Calculated properties

| formula | space group | case | theory | computed VBM–CBM gap [eV] |
|---|---|---|---|---|
| B₈C₄Se₃S | No. 5 | - | HSE06 hybrid DFT | 1.72 |
| SrAgBiSe3 | P21/m | (010) surface, 4.2 Å film | DFT-LDA | 1.60 |
| (001)-oriented BaPdIn surface | No. 12 | 17.1 Å thick film | r2SCAN meta-GGA | 0.00 |
| (100)-oriented Be₂HgZn₃S₆ surface | No. 5 | 11.1 Å thick film | sX-LDA | 2.98 |